Computed values

With HSE06+D3, we obtain for Li6 S2 Te1 [P-3m1, trigonal] a theoretical band gap of 2.54 eV.
Calculations on Al4 Ca3 Mg2 P2 Si4 [C2/m, monoclinic] with Meep, on r2SCAN with the gap of HSE06 (remark: a lower bound) yield a wire-grid extinction ratio at 365 nm of 67.6 dB.
With r2SCAN, we obtain for a (110)-oriented surface of Bi1 Ga4 Sb3 [I-42m, tetragonal] a surface energy of 0.52 J/m2.
Calculations on Li3MgZrNb3W4O24 [Pmm2] with r2SCAN yield a density of 6.21 g/cm³, an energy above competing phases of 20 meV/atom and a cohesive energy of 6.33 eV/atom.